compound  symmetry  functional  result
Ta4VN5  P-6m2, hexagonal  r2SCAN  ρ 13.53 g cm⁻³; decomposition energy (negative if stable) 51 meV atom⁻¹; cohesive energy Ec 7.35 eV/atom; D(EF) 0.05 per eV per atom
Mn7S2Cl10  P2/m  r²SCAN+U+rVV10  ρ 3.22 g cm⁻³; decomposition energy (negative if stable) 19 meV atom⁻¹
rock-salt LuS  Fm-3m, cubic  PBE  ρ 8.81 g cm⁻³; cohesive energy Ec 5.43 eV/atom; D(EF) 0.43 per eV per atom
Na3CrF6  R3, rhombohedral  r²SCAN+U  ρ 3.09 g cm⁻³; decomposition energy (negative if stable) 12 meV atom⁻¹
NaBa2O  Cmme  HSE06  ρ 2.88 g cm⁻³
ScHf2Ni9  R-3m, rhombohedral  r2SCAN  ρ 10.28 g cm⁻³; decomposition energy (negative if stable) 10 meV atom⁻¹; cohesive energy Ec 5.34 eV/atom; D(EF) 0.58 per eV per atom
LiBaCa  P63/mmc, hexagonal  r2SCAN  ρ 2.34 g cm⁻³; cohesive energy Ec 1.82 eV/atom; D(EF) 0.81 per eV per atom
Na2OsSbO6  C2/m, monoclinic  r2SCAN  ρ 6.71 g cm⁻³; decomposition energy (negative if stable) 85 meV atom⁻¹; cohesive energy Ec 4.52 eV/atom